r2SCAN meta-GGA gives Y₂Rh₂Si₃ [Cmcm] a worst-axis ρ0λ of 34.9 ×10⁻¹⁶ Ω m². HSE06 hybrid DFT predicts that BaSb2O6 [Fddd] has a theoretical minimum direct band gap of 4.20 eV, a bandgap calculated with spin–orbit coupling (SOC) of 4.20 eV and a theoretical minimum vertical band gap in the presence of SOC of 4.20 eV.